Computed values

Within HSE, Cd on Ga's site next to Fe on Ga's site in wurtzite GaN [P63mc] (charge 0, spin 2, about C1 symmetry, nucleus: Ga with 4 N at 1.93 to 1.95 Å, 3.23 Å from the atom with the most spin) (remark: the isotropic part lacks core polarization) is found to have a ⁶⁹Ga isotropic hyperfine coupling of 22.2 MHz and a ⁶⁹Ga anisotropic hyperfine parameter b (A∥ = a + 2b) of 1.83 MHz.